amorphous In-Ga-Zn oxide (In:Ga:Zn = 1:1:2), In atom (bonded to 4 O; to 5 O without the defect; 2.88 Å from the defect) at an O vacancy holding two H (charge +2; as one H on metal and a hydroxyl; the missing O was bonded to 3 In and 1 Zn; nearest metals Zn at 1.9 Å, In at 2.0 Å, In at 2.3 Å, In at 2.9 Å and Zn at 3.7 Å) / LAK on r²SCAN geometries (remark: such values missed their lab check, which had only other elements; a learned potential made the glass) / C_Q (e²qQ/h) of ¹¹⁵In: -378 MHz